{"formula": "C5H6O3", "sg": "P2_12_12_1, no. 19", "xc": "r2SCAN+rVV10 shifted to the HSE06 gap", "E_onset (direct absorption, α = 1/μm) [eV]": 6.37, "theoretical absorption onset relative to the band gap [eV]": 0.11, "E_onset (direct absorption, α = 10/μm) [eV]": 7.51, "α at 589 nm (direct transitions only) [per μm]": 0.00, "ideal solar cell efficiency for a 0.5 μm thick absorber with direct absorption only [%]": 0.0}
{"formula": "ErTmO2Se", "sg": "P2_1/m, no. 11", "xc": "r2SCAN shifted to the HSE06 gap", "remark": "4f levels left out", "E_onset (direct absorption, α = 1/μm) [eV]": 3.92, "theoretical absorption onset relative to the band gap [eV]": 0.13, "E_onset (direct absorption, α = 10/μm) [eV]": 4.57, "α at 589 nm (direct transitions only) [per μm]": 0.00, "ideal solar cell efficiency for a 0.5 μm thick absorber with direct absorption only [%]": 0.1}
{"formula": "RbGeClF2", "sg": "P2_1/m, no. 11", "xc": "r2SCAN+rVV10 shifted to the HSE06 gap", "E_onset (direct absorption, α = 1/μm) [eV]": 4.47, "theoretical absorption onset relative to the band gap [eV]": 0.02, "E_onset (direct absorption, α = 10/μm) [eV]": 4.85, "α at 589 nm (direct transitions only) [per μm]": 0.00, "ideal solar cell efficiency for a 0.5 μm thick absorber with direct absorption only [%]": 0.0}
{"formula": "melilite-type Ba2CuGe2O7", "xc": "r2SCAN shifted to the HSE06 gap", "E_onset (direct absorption, α = 1/μm) [eV]": 3.98, "theoretical absorption onset relative to the band gap [eV]": 0.03, "E_onset (direct absorption, α = 10/μm) [eV]": 4.00, "α at 589 nm (direct transitions only) [per μm]": 0.00, "ideal solar cell efficiency for a 0.5 μm thick absorber with direct absorption only [%]": 0.0}
{"formula": "ZnUO4", "sg": "Cmmm, no. 65", "xc": "r2SCAN shifted to the HSE06 gap", "E_onset (direct absorption, α = 1/μm) [eV]": 3.87, "theoretical absorption onset relative to the band gap [eV]": 0.19, "E_onset (direct absorption, α = 10/μm) [eV]": 4.24, "α at 589 nm (direct transitions only) [per μm]": 0.00, "ideal solar cell efficiency for a 0.5 μm thick absorber with direct absorption only [%]": 0.2}
{"formula": "MnO2", "sg": "R-3m, no. 166", "xc": "r2SCAN+U+rVV10 shifted to the HSE06 gap", "E_onset (direct absorption, α = 1/μm) [eV]": 3.64, "theoretical absorption onset relative to the band gap [eV]": 0.23, "E_onset (direct absorption, α = 10/μm) [eV]": 3.83, "α at 589 nm (direct transitions only) [per μm]": 0.00, "ideal solar cell efficiency for a 0.5 μm thick absorber with direct absorption only [%]": 0.7}
{"formula": "NH4Li(H2PO4)2", "sg": "P2_1/c, no. 14", "xc": "r2SCAN+rVV10 shifted to the HSE06 gap", "E_onset (direct absorption, α = 1/μm) [eV]": 8.51, "theoretical absorption onset relative to the band gap [eV]": 0.96, "E_onset (direct absorption, α = 10/μm) [eV]": 9.28, "α at 589 nm (direct transitions only) [per μm]": 0.00, "ideal solar cell efficiency for a 0.5 μm thick absorber with direct absorption only [%]": 0.0}
{"formula": "C6H4Cl2O2S", "sg": "P21/c", "xc": "r2SCAN+rVV10 shifted to the HSE06 gap", "E_onset (direct absorption, α = 1/μm) [eV]": 4.29, "theoretical absorption onset relative to the band gap [eV]": 0.12, "E_onset (direct absorption, α = 10/μm) [eV]": 4.39, "α at 589 nm (direct transitions only) [per μm]": 0.00, "ideal solar cell efficiency for a 0.5 μm thick absorber with direct absorption only [%]": 0.0}
{"formula": "GaO", "sg": "Immm, no. 71", "xc": "r2SCAN shifted to the HSE06 gap", "E_onset (direct absorption, α = 1/μm) [eV]": 3.15, "theoretical absorption onset relative to the band gap [eV]": 0.04, "E_onset (direct absorption, α = 10/μm) [eV]": 4.91, "α at 589 nm (direct transitions only) [per μm]": 0.00, "ideal solar cell efficiency for a 0.5 μm thick absorber with direct absorption only [%]": 3.0}
{"formula": "C12H44Cl6N6O4", "sg": "P-1, no. 2", "xc": "r2SCAN+rVV10 shifted to the HSE06 gap", "E_onset (direct absorption, α = 1/μm) [eV]": 6.85, "theoretical absorption onset relative to the band gap [eV]": 0.12, "E_onset (direct absorption, α = 10/μm) [eV]": 7.34, "α at 589 nm (direct transitions only) [per μm]": 0.00, "ideal solar cell efficiency for a 0.5 μm thick absorber with direct absorption only [%]": 0.0}
{"formula": "Sr4FeNbO8", "sg": "Cmmm, no. 65", "xc": "r2SCAN+U shifted to the HSE06 gap", "E_onset (direct absorption, α = 1/μm) [eV]": 3.67, "theoretical absorption onset relative to the band gap [eV]": 0.60, "E_onset (direct absorption, α = 10/μm) [eV]": 4.41, "α at 589 nm (direct transitions only) [per μm]": 0.00, "ideal solar cell efficiency for a 0.5 μm thick absorber with direct absorption only [%]": 0.6}
{"formula": "Y5As2O10Cl", "sg": "C2/m, no. 12", "xc": "r2SCAN shifted to the HSE06 gap", "E_onset (direct absorption, α = 1/μm) [eV]": 4.48, "theoretical absorption onset relative to the band gap [eV]": 0.15, "E_onset (direct absorption, α = 10/μm) [eV]": 4.55, "α at 589 nm (direct transitions only) [per μm]": 0.00, "ideal solar cell efficiency for a 0.5 μm thick absorber with direct absorption only [%]": 0.0}
{"formula": "Zn2VO4", "sg": "P4122", "xc": "r2SCAN+U shifted to the HSE06 gap", "E_onset (direct absorption, α = 1/μm) [eV]": 2.82, "theoretical absorption onset relative to the band gap [eV]": 0.07, "E_onset (direct absorption, α = 10/μm) [eV]": 4.00, "α at 589 nm (direct transitions only) [per μm]": 0.00, "ideal solar cell efficiency for a 0.5 μm thick absorber with direct absorption only [%]": 5.3}
{"formula": "RbK2IrO2", "sg": "Pnnm, no. 58", "xc": "r2SCAN shifted to the HSE06 gap", "E_onset (direct absorption, α = 1/μm) [eV]": 2.77, "theoretical absorption onset relative to the band gap [eV]": 0.02, "E_onset (direct absorption, α = 10/μm) [eV]": 3.52, "α at 589 nm (direct transitions only) [per μm]": 0.00, "ideal solar cell efficiency for a 0.5 μm thick absorber with direct absorption only [%]": 5.5}
{"formula": "Zn(C2NF3)2(AsF6)2", "sg": "P2_1/c, no. 14", "xc": "r2SCAN+rVV10 shifted to the HSE06 gap", "E_onset (direct absorption, α = 1/μm) [eV]": 8.35, "theoretical absorption onset relative to the band gap [eV]": 0.17, "E_onset (direct absorption, α = 10/μm) [eV]": 8.52, "α at 589 nm (direct transitions only) [per μm]": 0.00, "ideal solar cell efficiency for a 0.5 μm thick absorber with direct absorption only [%]": 0.0}
{"formula": "C40H24N6O8Zn2", "sg": "P-1, no. 2", "xc": "r2SCAN+rVV10 shifted to the HSE06 gap", "E_onset (direct absorption, α = 1/μm) [eV]": 3.69, "theoretical absorption onset relative to the band gap [eV]": 0.11, "E_onset (direct absorption, α = 10/μm) [eV]": 3.74, "α at 589 nm (direct transitions only) [per μm]": 0.00, "ideal solar cell efficiency for a 0.5 μm thick absorber with direct absorption only [%]": 0.6}
{"formula": "MnPaI6", "sg": "C2/m, no. 12", "xc": "r2SCAN+U+rVV10 shifted to the HSE06 gap", "E_onset (direct absorption, α = 1/μm) [eV]": 4.09, "theoretical absorption onset relative to the band gap [eV]": 1.14, "E_onset (direct absorption, α = 10/μm) [eV]": 4.31, "α at 589 nm (direct transitions only) [per μm]": 0.00, "ideal solar cell efficiency for a 0.5 μm thick absorber with direct absorption only [%]": 0.7}
{"formula": "MnCmGeO5", "sg": "P-1, no. 2", "xc": "r2SCAN+U shifted to the HSE06 gap", "E_onset (direct absorption, α = 1/μm) [eV]": 3.19, "theoretical absorption onset relative to the band gap [eV]": 0.25, "E_onset (direct absorption, α = 10/μm) [eV]": 4.23, "α at 589 nm (direct transitions only) [per μm]": 0.00, "ideal solar cell efficiency for a 0.5 μm thick absorber with direct absorption only [%]": 2.3}
{"formula": "C20H12FeN8Pt", "sg": "P-1, no. 2", "xc": "r2SCAN+rVV10 shifted to the HSE06 gap", "E_onset (direct absorption, α = 1/μm) [eV]": 2.93, "theoretical absorption onset relative to the band gap [eV]": 0.09, "E_onset (direct absorption, α = 10/μm) [eV]": 3.35, "α at 589 nm (direct transitions only) [per μm]": 0.00, "ideal solar cell efficiency for a 0.5 μm thick absorber with direct absorption only [%]": 5.4}
{"formula": "KNaTcBr6", "sg": "P-31c", "xc": "r2SCAN+rVV10 shifted to the HSE06 gap", "E_onset (direct absorption, α = 1/μm) [eV]": 2.95, "theoretical absorption onset relative to the band gap [eV]": 0.05, "E_onset (direct absorption, α = 10/μm) [eV]": 3.07, "α at 589 nm (direct transitions only) [per μm]": 0.00, "ideal solar cell efficiency for a 0.5 μm thick absorber with direct absorption only [%]": 5.1}
{"formula": "Zn2(SeO3)F2", "sg": "Pnma, no. 62", "xc": "r2SCAN shifted to the HSE06 gap", "E_onset (direct absorption, α = 1/μm) [eV]": 6.19, "theoretical absorption onset relative to the band gap [eV]": 0.00, "E_onset (direct absorption, α = 10/μm) [eV]": 6.56, "α at 589 nm (direct transitions only) [per μm]": 0.00, "ideal solar cell efficiency for a 0.5 μm thick absorber with direct absorption only [%]": 0.0}
{"formula": "Na2Nb2(P2O7)3", "sg": "P6_3/m, no. 176", "xc": "r2SCAN shifted to the HSE06 gap", "E_onset (direct absorption, α = 1/μm) [eV]": 4.63, "theoretical absorption onset relative to the band gap [eV]": 0.29, "E_onset (direct absorption, α = 10/μm) [eV]": 4.75, "α at 589 nm (direct transitions only) [per μm]": 0.00, "ideal solar cell efficiency for a 0.5 μm thick absorber with direct absorption only [%]": 0.0}
{"formula": "hexagonal YPO4", "xc": "r2SCAN shifted to the HSE06 gap", "E_onset (direct absorption, α = 1/μm) [eV]": 7.73, "theoretical absorption onset relative to the band gap [eV]": 0.47, "E_onset (direct absorption, α = 10/μm) [eV]": 7.82, "α at 589 nm (direct transitions only) [per μm]": 0.00, "ideal solar cell efficiency for a 0.5 μm thick absorber with direct absorption only [%]": 0.0}
{"formula": "BaMnFeF7", "sg": "P2_1/c, no. 14", "xc": "r2SCAN+U shifted to the HSE06 gap", "E_onset (direct absorption, α = 1/μm) [eV]": 2.87, "theoretical absorption onset relative to the band gap [eV]": 0.01, "E_onset (direct absorption, α = 10/μm) [eV]": 2.92, "α at 589 nm (direct transitions only) [per μm]": 0.00, "ideal solar cell efficiency for a 0.5 μm thick absorber with direct absorption only [%]": 4.6}
{"formula": "lovozerite-type Na8ZrSi6O18", "xc": "r2SCAN shifted to the HSE06 gap", "E_onset (direct absorption, α = 1/μm) [eV]": 6.74, "theoretical absorption onset relative to the band gap [eV]": 0.45, "E_onset (direct absorption, α = 10/μm) [eV]": 6.81, "α at 589 nm (direct transitions only) [per μm]": 0.00, "ideal solar cell efficiency for a 0.5 μm thick absorber with direct absorption only [%]": 0.0}
{"formula": "Na2Zr(OH)6", "sg": "P-3", "xc": "r2SCAN+rVV10 shifted to the HSE06 gap", "E_onset (direct absorption, α = 1/μm) [eV]": 6.94, "theoretical absorption onset relative to the band gap [eV]": 0.03, "E_onset (direct absorption, α = 10/μm) [eV]": 7.25, "α at 589 nm (direct transitions only) [per μm]": 0.00, "ideal solar cell efficiency for a 0.5 μm thick absorber with direct absorption only [%]": 0.0}
{"formula": "ScMoO4Br", "sg": "C2/m", "xc": "r2SCAN shifted to the HSE06 gap", "E_onset (direct absorption, α = 1/μm) [eV]": 3.69, "theoretical absorption onset relative to the band gap [eV]": 0.23, "E_onset (direct absorption, α = 10/μm) [eV]": 4.88, "α at 589 nm (direct transitions only) [per μm]": 0.00, "ideal solar cell efficiency for a 0.5 μm thick absorber with direct absorption only [%]": 0.5}
{"formula": "K2LiRh3F12", "sg": "R-3m, no. 166", "xc": "r2SCAN shifted to the HSE06 gap", "E_onset (direct absorption, α = 1/μm) [eV]": 3.70, "theoretical absorption onset relative to the band gap [eV]": 0.10, "E_onset (direct absorption, α = 10/μm) [eV]": 3.90, "α at 589 nm (direct transitions only) [per μm]": 0.00, "ideal solar cell efficiency for a 0.5 μm thick absorber with direct absorption only [%]": 0.6}
{"formula": "C12H10Mn2N4O10", "sg": "P21/c", "xc": "r2SCAN+rVV10 shifted to the HSE06 gap", "E_onset (direct absorption, α = 1/μm) [eV]": 3.17, "theoretical absorption onset relative to the band gap [eV]": 0.01, "E_onset (direct absorption, α = 10/μm) [eV]": 4.76, "α at 589 nm (direct transitions only) [per μm]": 0.00, "ideal solar cell efficiency for a 0.5 μm thick absorber with direct absorption only [%]": 2.7}
{"formula": "LiCa2InO4", "sg": "P2/m, no. 10", "xc": "r2SCAN shifted to the HSE06 gap", "E_onset (direct absorption, α = 1/μm) [eV]": 4.39, "theoretical absorption onset relative to the band gap [eV]": 0.07, "E_onset (direct absorption, α = 10/μm) [eV]": 5.42, "α at 589 nm (direct transitions only) [per μm]": 0.00, "ideal solar cell efficiency for a 0.5 μm thick absorber with direct absorption only [%]": 0.0}
{"formula": "La2Te4O11", "sg": "C2/c, no. 15", "xc": "r2SCAN shifted to the HSE06 gap", "E_onset (direct absorption, α = 1/μm) [eV]": 4.87, "theoretical absorption onset relative to the band gap [eV]": 0.18, "E_onset (direct absorption, α = 10/μm) [eV]": 4.99, "α at 589 nm (direct transitions only) [per μm]": 0.00, "ideal solar cell efficiency for a 0.5 μm thick absorber with direct absorption only [%]": 0.0}
{"formula": "SrCuW2O8", "sg": "P-1, no. 2", "xc": "r2SCAN shifted to the HSE06 gap", "E_onset (direct absorption, α = 1/μm) [eV]": 3.77, "theoretical absorption onset relative to the band gap [eV]": 0.12, "E_onset (direct absorption, α = 10/μm) [eV]": 3.77, "α at 589 nm (direct transitions only) [per μm]": 0.00, "ideal solar cell efficiency for a 0.5 μm thick absorber with direct absorption only [%]": 0.3}